DFT results

According to transition-state theory on HSE06-D3(BJ)//r2SCAN+rVV10 with a CCSD(T) cluster correction, the etch step (*Si)(*SiH)2Si(OH) + H2O(g) + H2O(g) → (*SiH)2Si(OH)2 + *SiH + H2O(g) (H2O breaking the Si-Si back bond, with a second H2O as the proton's relay) on Si(110), with one H on each top Si atom (1.25 nm² cell) (remark: r2SCAN+rVV10 missed its lab check on barriers; a higher saddle may lie on the way) has a base-10 logarithm of the first-order rate constant in s⁻¹ for reaction of the adsorbed reactant at 25 °C of -19.6, a base-10 logarithm of the first-order rate constant in s⁻¹ for reaction of the adsorbed reactant at 250 °C of -6.6 and a base-10 logarithm of the first-order rate constant in s⁻¹ for reaction of the adsorbed reactant at 600 °C of 0.2.
According to transition-state theory on ωB97M-V//r2SCAN+rVV10, the reaction W(CO)6 → W(CO)5* + CO (neutral ligand's displacement) on α-cristobalite SiO2(101) with 4.9 single silanols per nm² (1.63 nm² cell) (remark: not checked against measurements) has a log₁₀ of the first-order rate constant for reaction from the adsorbed state, in s⁻¹, at 300 °C of -0.7 and a log₁₀ of the first-order rate constant for reaction from the adsorbed state, in s⁻¹, at 400 °C of 1.4.